Computed values

the Mg_Si substitutional defect at the (131) twin boundary in C54-type TiSi2 (one solute atom per 0.73 nm², substituted for Si lying 2.7 Å from the boundary plane, a and c taken as the shortest and longest axes) was studied in DFT-r2SCAN (remark: not checked against measurements), where its segregation energy from a substitutional site in bulk TiSi2 (negative if bound) equals -0.34 eV.
the Si→B substitution at the coincident-site-lattice interface of C54 TiSi2(001) and TiN(111) with N termination (one solute per 1.38 nm² of interface, 7:19 surface-cell match, rotation angle 4.2°, TiN under -3.1% and -3.6% in-plane strain, a shortest, c longest) was studied in DFT-PBEsol (remark: not checked against measurements; an idealized interface, with no sites tried inside the TiN; the solute relaxes over 1 Å off that site), where its segregation energy from a substitutional site in bulk TiSi2 (negative if bound) (most stable site) equals -1.42 eV.
Within r²SCAN+rVV10, P substituting for Si at the coincidence interface of C54 TiSi2(001) with two sheets of graphene (one solute atom per 0.59 nm², matched at 1:4 surface cells, rotated by 0.1°, graphene strained by -2.8% and -3.4%, with a the shortest axis and c the longest) (remark: not checked against measurements; an idealized interface, with no sites tried inside the graphene) is found to have a segregation energy from a substitutional site in bulk TiSi2 (negative if bound) (most stable site) of -0.68 eV.
Cl_Si at the coincidence-site interface between C54 TiSi2(001) and wz-AlN(000-1) terminated by N (one solute per 0.79 nm² of interface, 4:9 surface-cell match, rotation angle 0.1°, AlN under 2.5% and 1.9% in-plane strain, a shortest, c longest) was studied in DFT-r2SCAN (remark: not checked against measurements; an idealized interface, with no sites tried inside the AlN), where its segregation energy from a substitutional site in bulk TiSi2 (negative if bound) (most stable site) equals -1.59 eV.
Within DFT-r2SCAN, Mn-for-Ti substitutional defect at the coincidence heterointerface between C54 TiSi2(001) and Ta-terminated WC-type TaN(0001) (substituting on the most compressed Ti site, one solute atom per 1.38 nm², matched at 7:19 surface cells, rotated by 4.2°, TaN strained by -1.2% and -1.8%, with a the shortest axis and c the longest) (remark: not checked against measurements; an idealized interface, with no sites tried inside the TaN; the host has moments that may be an artifact) is found to have a segregation energy from a substitutional site in bulk TiSi2 (negative if bound) of -0.20 eV.